Relaxed structures from a DFT study of Pb on Hf's site in HfO2 (P21/c)

They can include metastable forms, forms that only their symmetry keeps from distorting, and reference structures, such as a clean host or a free molecule. Many lattices were held, and may come from another functional. Learned potentials proposed many of the starting structures, and made any amorphous part.

A supercell with the defect (47 Hf, 96 O and 1 Pb atoms, charge +1, net moment 1 μB), relaxed in HSE06:
144
Lattice="-4.2489 10.3633 -5.2169 4.2489 10.3633 5.2169 11.0918 -5.1816 -5.2374" pbc="T T T"
Hf 7.74 5.399 -8.922
O 6.179 6.515 -7.961
O 6.646 3.842 -7.729
O 6.65 9.027 -7.734
O 8.493 6.048 -7.056
O 8.466 0.872 -7.049
O 3.369 6.051 -7.035
O 8.488 11.232 -7.04
Hf 5.085 4.966 -6.755
Hf 5.086 10.15 -6.757
Hf 7.298 2.38 -6.306
Hf 2.208 7.559 -6.319
Hf 7.299 7.553 -6.325
O 9.022 -1.715 -6.058
O 3.915 3.461 -6.034
O 9.017 3.464 -6.025
O 3.921 8.635 -6.039
O 9.017 8.638 -6.041
O -1.111 8.658 -5.97
O 10.848 -3.923 -5.35
O 10.845 1.249 -5.348
O 5.736 1.255 -5.338
O 5.735 6.435 -5.348
O 10.849 6.424 -5.349
O 0.617 6.452 -5.317
O 0.639 11.633 -5.338
O 5.743 11.621 -5.341
O 10.907 11.606 -5.304
O 6.219 3.925 -5.116
O 1.164 9.139 -5.106
O 6.223 9.104 -5.122
O 8.047 1.719 -4.429
O 2.924 6.914 -4.418
O 8.04 6.888 -4.444
O -2.167 12.054 -4.427
O 2.945 12.11 -4.42
O 8.055 12.075 -4.431
Hf 9.768 -2.372 -4.156
Hf 9.736 7.966 -4.158
Hf 4.656 2.807 -4.147
Hf 9.762 2.806 -4.146
Hf -0.299 8.045 -4.096
Hf 4.655 7.987 -4.145
Hf -0.463 13.162 -4.139
Hf 4.666 13.183 -4.141
Hf 9.748 13.171 -4.141
Hf 6.878 0.212 -3.706
Hf 11.985 0.208 -3.706
Hf 1.774 5.391 -3.689
Hf 6.868 5.392 -3.7
Hf 11.975 5.398 -3.714
Hf 11.9 10.488 -3.658
Hf 1.798 10.617 -3.693
Hf 6.87 10.573 -3.708
Hf 6.872 15.764 -3.704
O 8.596 -0.867 -3.431
O 3.482 4.31 -3.419
O 8.589 4.309 -3.419
O -1.66 9.397 -3.398
O 3.498 9.509 -3.424
O 8.594 9.487 -3.418
O 3.486 14.688 -3.408
O 8.591 14.681 -3.429
O 5.311 1.337 -2.735
O 10.426 1.334 -2.734
O 0.222 6.536 -2.705
O 5.306 6.514 -2.735
O 10.412 6.523 -2.733
O 0.193 11.686 -2.726
O 5.312 11.701 -2.732
O 10.4 11.694 -2.728
O 5.307 16.88 -2.719
O 5.787 -1.333 -2.508
O 5.789 3.846 -2.505
O 10.9 3.848 -2.514
O 0.652 3.852 -2.504
O 5.793 9.024 -2.509
O 10.896 9.03 -2.505
O 0.704 9.05 -2.494
O 0.668 14.198 -2.497
O 5.795 14.213 -2.506
O 2.5 0.869 -1.818
O 7.616 0.869 -1.815
O 2.506 6.041 -1.804
O 12.709 6.05 -1.821
O 7.616 6.057 -1.817
O 2.511 11.239 -1.802
O 7.606 11.228 -1.814
O 2.485 16.354 -1.772
Hf 4.238 -0.181 -1.549
Hf -0.893 4.979 -1.524
Hf 4.221 4.961 -1.53
Hf 9.333 4.969 -1.539
Hf -0.894 10.138 -1.515
Hf 9.307 10.149 -1.52
Hf 4.233 10.15 -1.535
Hf -0.894 15.32 -1.531
Hf 4.236 15.323 -1.523
Hf 1.323 2.373 -1.088
Hf 6.453 2.384 -1.096
Hf 11.556 2.373 -1.102
Hf 1.335 7.548 -1.073
Hf 6.437 7.554 -1.091
Hf 11.545 7.554 -1.084
Hf 1.329 12.735 -1.083
Hf 6.444 12.743 -1.095
Pb 1.346 17.995 -1.135
O 3.041 3.456 -0.805
O 8.165 3.47 -0.807
O 13.282 3.453 -0.82
O 3.048 8.64 -0.82
O 8.151 8.64 -0.799
O 3.057 13.806 -0.813
O 4.876 6.438 -0.132
O 9.982 6.437 -0.116
O 4.874 11.632 -0.118
O 0.241 3.922 0.11
O 5.352 3.926 0.107
O 10.478 3.928 0.1
O 0.238 9.1 0.109
O 5.352 9.117 0.097
O 10.461 9.105 0.101
O 0.219 14.265 0.119
O 5.359 14.298 0.104
O 0.235 19.488 0.121
O 2.062 6.898 0.796
O 7.169 6.906 0.815
O 12.297 6.906 0.785
O 2.055 12.106 0.819
O 7.189 12.088 0.788
O 2.179 17.225 0.927
Hf 3.773 7.988 1.053
Hf 8.892 7.985 1.083
Hf 3.787 13.169 1.069
Hf 6.003 5.383 1.509
Hf 6.012 10.594 1.506
O 2.607 4.298 1.811
O 2.604 9.504 1.794
O 7.716 9.489 1.811
O 2.612 14.732 1.761
O 4.412 6.493 2.443
O 4.441 11.705 2.49
O 4.884 9.065 2.671
Hf 3.322 10.167 3.686
